We ran DFT (r2SCAN) on rhombohedral ZnAl₁₀O₁₆ (R3m) and found that its mass per unit volume is 3.93 g cm⁻³, its energy above the convex hull of competing phases is 29 meV/atom and its cohesive energy per atom is 6.24 eV atom⁻¹.
We ran hybrid DFT (HSE06) on triclinic CoIn₃Al₈Sb₁₂ (P1) and found that its calculated electronic band gap is 0.00 eV.
We ran DFT (r2SCAN) on monoclinic Na₅InS₄(100) surface (P2₁/m) and found that its surface formation energy is 0.35 J/m^2.
When orthorhombic ZnAlSbTe (Pmn2₁) is calculated with hybrid DFT (HSE06), the calculated direct band gap is 2.22 eV and the bandgap calculated with spin–orbit coupling (SOC) is 1.96 eV.
We ran DFT (r2SCAN) on SmPd2Ge2 (I4/mmm) and found that its mass per unit volume is 9.10 g cm⁻³, its energy above the convex hull of competing phases is -41 meV/atom and its electronic density of states at the Fermi level N(EF) is 0.48 per eV per atom.
When Heusler Ni₂HfGa(110) surface is calculated with DFT (r2SCAN) (remark: on (110), N next to Hf, H to Hf and Ni), the r2SCAN activation energy for dissociation of adsorbed NH₃ is 0.80 eV, the r2SCAN energy of NH₃ fragments coadsorbed on neighboring sites is -2.22 eV and the ETS for NH₃ dissociation in r2SCAN is -0.568 eV.
When monoclinic ZrCrMn (Pm) is calculated with DFT (r2SCAN), the calculated electronic band gap is 0.00 eV.
We ran DFT (r2SCAN) on tetragonal Ti₂WPd (P4/mmm) and found that its magnetic moment per atom is 0.00 μB/atom.